DFT results

Experiment gives Hf0.5Zr0.5O2 (alloy, Pca21) a static permittivity of 33.66 (at 100 kHz, 12 nm ALD ferroelectric film between TiN electrodes, annealed at 500 °C, from butterfly-shaped voltage sweep, capacitance-voltage). At the PBEsol level, HZO (HfZrO4) in Pmmn, No. 59 (superlattice period 2 + 2) shows a static εr of 68.0.
At the PBEsol level, Na2SiSeO6 in R3, No. 146 shows a static εr of 8.1.